clean (0001)-oriented α-Al<sub>2</sub>O<sub>3</sub> surface, surface Al atom (bonded to 3 O, and to F of the adsorbate; 0.2 Å above the adsorbate-free surface's top heavy atom) beside intact adsorbed CHF3, coverage 0.73 per nm² by HSE06 ΔSCF on r2SCAN+rVV10 geometries (remark: its lab check passed, but had no case like this; its calibration, in a metal, may not carry over) => core-level Al 2p3/2 binding energy (from the vacuum level of the adsorbate-free surface, calibrated to one measured line) 79.00 eV